Calculated properties

formula; case; functional; remark; result
amorphous oxide of In and Zn in the atomic ratio 2:1; O atom (bonded to 2 In and 2 Zn at 1.96 to 2.20 Å), quenched, defect-free, sample ID 5; HSE06 on r2SCAN geometries; "such values missed their lab check; a learned potential made the glass; the sign means little, as η is near 1"; quadrupole coupling C_Q of ¹⁷O 2.03 MHz
amorphous oxide of In and Ga in the atomic ratio 1:2; O atom (bonded to 1 In and 2 Ga at 1.83 to 2.09 Å) (the lower in coupling of 2 such), quenched, defect-free, sample ID 5; HSE06 on r2SCAN geometries; "such values missed their lab check; a learned potential made the glass; the sign means little, as η is near 1"; quadrupole coupling C_Q of ¹⁷O -5.05 MHz
amorphous oxide of In and Ga in the atomic ratio 1:5; O atom (bonded to 3 Ga at 1.86 to 1.93 Å), quenched, defect-free, sample ID 6; HSE06 on r2SCAN geometries; "such values missed their lab check; a learned potential made the glass"; quadrupole coupling C_Q of ¹⁷O 5.82 MHz
amorphous InGaZnO_x (In/Ga/Zn molar ratio 3/1/1); "O atom (bonded to 4 In; to 3 In without the defect; 3.74 Å from the defect) at an O vacancy with one H 3.4 Å away (charge -1; as H on metal; the missing O was bonded to 2 In, 1 Ga and 1 Zn; the metals nearest to the vacant site are In at 1.9 Å, In at 1.9 Å, In at 2.5 Å, Zn at 2.5 Å and Ga at 3.3 Å)"; r2SCAN; "such values missed their lab check; a learned potential made the glass; metals trap two of the electrons, and in HSE06 such forms are almost never as stable as charge +1"; "quadrupole coupling C_Q of ¹⁷O -3.01 MHz; field-gradient asymmetry η 0.55"
amorphous InGaZnO_x (In/Ga/Zn molar ratio 1/4/1); "O atom (bonded to 1 In and 2 Ga; 3.20 Å from the defect) at an O vacancy holding two H (charge 0; as two H on metals; the missing O was bonded to 3 Ga; nearest metals Ga at 2.1 Å, Ga at 2.3 Å, Ga at 2.9 Å, Zn at 3.0 Å and Ga at 3.2 Å)"; HSE06 on r2SCAN geometries; "such values missed their lab check; a learned potential made the glass; includes a lasting rearrangement of the glass"; quadrupole coupling C_Q of ¹⁷O 6.13 MHz
amorphous oxide of Ga and Zn in the atomic ratio 5:1; O atom (bonded to 2 Ga and 1 Zn at 1.88 to 2.02 Å), quenched, defect-free, sample ID 3; HSE06 on r2SCAN geometries; "such values missed their lab check; a learned potential made the glass"; quadrupole coupling C_Q of ¹⁷O 6.32 MHz
low-density a-InGaZnO4 model with ρ = 5.24 g·cm⁻³; "O atom (bonded to 2 In and 2 Zn; 3.21 Å from the defect) at an O vacancy holding one H (charge -1; as H on metal; the missing O was bonded to 2 In and 1 Zn; nearest metals In at 1.5 Å, In at 1.8 Å, Zn at 2.1 Å, Ga at 3.3 Å and Zn at 3.5 Å)"; LAK on r2SCAN geometries; "such values missed their lab check; a learned potential made the glass; it may ionize in a larger cell; metals trap two of the electrons, and in HSE06 such forms are almost never as stable as charge +1"; quadrupole coupling C_Q of ¹⁷O -3.56 MHz
amorphous oxide of In and Zn in the atomic ratio 5:1; O atom (bonded to 4 In at 2.11 to 2.49 Å) (the higher in coupling of 2 such), quenched, defect-free, sample ID 5; HSE06 on r2SCAN geometries; "such values missed their lab check; a learned potential made the glass"; quadrupole coupling C_Q of ¹⁷O 3.10 MHz
amorphous oxide of Ga and Zn in the atomic ratio 2:1; "O atom (bonded to 2 Ga and 1 Zn; 3.19 Å from the defect) at interstitial H (charge -1; as H on metal; nearest metals Zn at 1.6 Å, Ga at 1.9 Å, Ga at 2.9 Å, Ga at 2.9 Å and Ga at 3.0 Å)"; HSE06 on r2SCAN geometries; "such values missed their lab check; a learned potential made the glass; usually not the lowest form at this charge"; quadrupole coupling C_Q of ¹⁷O 5.72 MHz
amorphous oxide of In and Ga in the atomic ratio 1:1; "O atom (bonded to 2 In and 2 Ga; 3.03 Å from the defect) at an O vacancy (charge +2; the missing O was bonded to 3 Ga; nearest metals Ga at 2.2 Å, Ga at 2.2 Å, Ga at 2.8 Å, Ga at 2.9 Å and Ga at 3.5 Å)"; r2SCAN; "such values missed their lab check; a learned potential made the glass"; "quadrupole coupling C_Q of ¹⁷O 3.28 MHz; field-gradient asymmetry η 0.68"
amorphous InGaZnO_x (In/Ga/Zn molar ratio 2/3/1); "O atom (neighbours Ga at 1.84 Å (which has 4 O), Ga at 1.91 Å (5 O), In at 2.37 Å (5 O), In at 2.39 Å (6 O); 3.91 Å from the defect) at an O vacancy holding one H (charge -1; as H on metal; the missing O was bonded to 2 In, 1 Ga and 1 Zn; nearest metals In at 1.7 Å, Zn at 2.2 Å, Ga at 2.3 Å, In at 3.1 Å and Ga at 3.4 Å)"; r2SCAN; "such values missed their lab check; a learned potential made the glass; it may ionize in a larger cell; metals trap two of the electrons, and in HSE06 such forms are almost never as stable as charge +1"; "quadrupole coupling C_Q of ¹⁷O 2.59 MHz; field-gradient asymmetry η 0.45"
amorphous InGaZnO_x (In/Ga/Zn molar ratio 3/2/1); "O atom (bonded to 2 In and 2 Zn; 3.75 Å from the defect) at an O vacancy holding one H (charge +1; as H on metal; the missing O was bonded to 2 In, 1 Ga and 1 Zn; nearest metals Ga at 1.8 Å, Zn at 2.1 Å, In at 2.2 Å, In at 2.5 Å and In at 3.4 Å)"; r2SCAN; "such values missed their lab check; a learned potential made the glass"; "quadrupole coupling C_Q of ¹⁷O -1.71 MHz; field-gradient asymmetry η 0.46"